DFT results

compound	space group	theory	calculated VBM–CBM gap [eV]	measured
ordered GdI$_{0.5}$Cl$_{2.5}$	Pm	DFT-HSE06	3.5	-
Cu$_{2}$ZnSiS$_{4}$	Pc	DFT-HSE06	3.1	Cu2ZnSiS4 (wurtz-stannite, Pmn21): band gap = 2.97 eV (300 K, indirect)
Mg$_{3}$V$_{2}$O$_{8}$	C2/m	DFT-HSE06	4.9	Mg3V2O8 (Cmce): optical gap = 3.85 eV (fundamental absorption boundary, optical absorption)
SiTeS	P2$_{1}$/c	HSE06 with spin-orbit coupling	2.6	-